* an O vacancy near the interface of SiO2 on Si0.75Ge0.25(001) strained to Si, 0.1 Å into the amorphous SiO2 from interface 1, total charge 0, reaction: Si-Si + H2 → Si-H + H-Si: r2SCAN (remark: one path at one site in one model; not checked against measurements) EIS − E(site⁰) − E(H2, gas) 0.25 eV, energy at the top of the minimum-energy path relative to the unreacted neutral site and isolated H2 2.41 eV, EFS relative to neutral site + H2(g) -0.28 eV
* V_O near the interface of HfO2/SiO2 on Si0.5Ge0.5(001) pseudomorphically strained to Si, 0.3 Å into the Si0.5Ge0.5 from interface 1, the upper (001) face of Si0.5Ge0.5 against SiO2, total charge 0, reaction: Si-Si + H2 → Si-H + H-Si: r2SCAN (remark: one path at one site in one model; not checked against measurements) EIS − E(site⁰) − E(H2, gas) -0.25 eV, energy at the top of the minimum-energy path relative to the unreacted neutral site and isolated H2 2.12 eV, EFS relative to neutral site + H2(g) 0.62 eV
* an O vacancy near the interface of amorphous HfO2 on amorphous In3GaZn2O8, 0.5 Å into the amorphous In3GaZn2O8 from interface 1, total charge 0, reaction: the O vacancy + H2 → 2 H on its cations: HSE06 (remark: one path at one site in one model; not checked against measurements) EIS − E(site⁰) − E(H2, gas) 0.44 eV, energy at the top of the minimum-energy path relative to the unreacted neutral site and isolated H2 1.46 eV, EFS relative to neutral site + H2(g) 0.44 eV
* O vacancy in the vicinity of the a-InGaZnO4/a-SiO2 interface, 1.6 Å into the amorphous SiO2 from interface 1, total charge 0, reaction: the O vacancy + H2 → 2 H on its cations: r2SCAN (remark: one path at one site in one model; the bonds that change differ from those named; may include a change elsewhere in the stack; not checked against measurements) EIS − E(site⁰) − E(H2, gas) -0.04 eV, energy at the top of the minimum-energy path relative to the unreacted neutral site and isolated H2 1.65 eV, EFS relative to neutral site + H2(g) -0.44 eV
* O vacancy in the vicinity of the a-In3GaZn2O8/a-Al2O3 interface, 0.6 Å into the amorphous In3GaZn2O8 from interface 2, total charge 0, reaction: the O vacancy + H2 → 2 H on its cations: HSE06 (remark: one path at one site in one model; an end point may not be fully relaxed; not checked against measurements) EIS − E(site⁰) − E(H2, gas) 0.62 eV, energy at the top of the minimum-energy path relative to the unreacted neutral site and isolated H2 1.23 eV
* V_O near the interface of HfO2/SiO2 on Si0.75Ge0.25(001) pseudomorphically strained to Si, 2.6 Å into the amorphous SiO2 from interface 1, the upper (001) face of Si0.75Ge0.25 against SiO2, total charge 0, reaction: among the atoms of Si-Si + H2, a step that breaks H-H and forms Hf-O, Si-H and Si-H: HSE06 (remark: one path at one site in one model; the reactants have a lower arrangement; not checked against measurements) EIS − E(site⁰) − E(H2, gas) 0.31 eV
* regular Hf-O bonding site near the all-amorphous interface of HfO2 on InGaZnO4, 2.4 Å into the amorphous HfO2 from interface 1, total charge 0, reaction: among the atoms of Hf-O + H2, a step that breaks O-H, Hf-H, Hf-O, Hf-H, Hf-O, Hf-O, Hf-O and Hf-O and forms Zn-O, O-Hf, O-H, Hf-O, Hf-O, Hf-O and O-H: r2SCAN+rVV10 (remark: one path at one site in one model; an end point may not be fully relaxed; not checked against measurements) EIS − E(site⁰) − E(H2, gas) 1.22 eV
* an O vacancy near the interface of amorphous Al2O3 on amorphous InGa3Zn2O8, 1.7 Å into the amorphous InGa3Zn2O8 from interface 2, total charge 0, reaction: the O vacancy + H2 → 2 H on its cations: HSE06 (remark: one path at one site in one model; an end point may not be fully relaxed; not checked against measurements) EIS − E(site⁰) − E(H2, gas) 0.59 eV, energy at the top of the minimum-energy path relative to the unreacted neutral site and isolated H2 1.78 eV, EFS relative to neutral site + H2(g) 0.48 eV
* V_O near the GeO2/Ge(001) interface, 1.9 Å into the amorphous GeO2 from interface 1, total charge 0, reaction: Ge-Ge + H2 → Ge-H + H-Ge: RPBE (remark: one path at one site in one model; not checked against measurements) EIS − E(site⁰) − E(H2, gas) 0.51 eV, energy at the top of the minimum-energy path relative to the unreacted neutral site and isolated H2 2.46 eV, EFS relative to neutral site + H2(g) 1.12 eV
* regular Al-O bonding site near the all-amorphous interface of Al2O3 on InGaZnO4, 0.1 Å into the amorphous InGaZnO4 from interface 1, total charge 0, reaction: Al-O + H2 → Al-H + H-O: HISS (remark: one path at one site in one model; the bonds that change differ from those named; not checked against measurements) EIS − E(site⁰) − E(H2, gas) 0.54 eV, EFS relative to neutral site + H2(g) 2.26 eV
* O vacancy in the near-interface region of amorphous Al2O3 on (001)-oriented bixbyite In2O3, 5.2 Å into the amorphous Al2O3 from interface 1, total charge 0, reaction: the O vacancy + H2 → 2 H on its cations: r2SCAN+rVV10 (remark: one path at one site in one model; not checked against measurements) EIS − E(site⁰) − E(H2, gas) 0.55 eV, energy at the top of the minimum-energy path relative to the unreacted neutral site and isolated H2 1.36 eV, EFS relative to neutral site + H2(g) -0.94 eV
* O vacancy in the vicinity of the a-InGa3Zn2O8/a-HfO2 interface, 5.5 Å into the amorphous HfO2 from interface 2, total charge 0, reaction: the O vacancy + H2 → 2 H on its cations: HISS (remark: one path at one site in one model; the start was held apart, and is no minimum; the H2 is bound to the site; may include a change elsewhere in the stack; the path dips below its start; not checked against measurements) EIS − E(site⁰) − E(H2, gas) 0.79 eV
* an O vacancy near the interface of amorphous HfO2 on amorphous SiO2, 2.0 Å into the amorphous HfO2 from interface 1, total charge 0, reaction: among the atoms of the O vacancy + H2, a step that breaks Hf-H, Hf-O, Hf-H, Hf-O, Hf-O and Hf-H and forms Hf-O, Hf-H, Hf-O, Hf-O, Hf-O, Hf-O, Hf-H, Hf-H and O-Si: HISS (remark: one path at one site in one model; may include a change elsewhere in the stack; the start differs between HSE06 and r2SCAN; not checked against measurements) EIS − E(site⁰) − E(H2, gas) -0.65 eV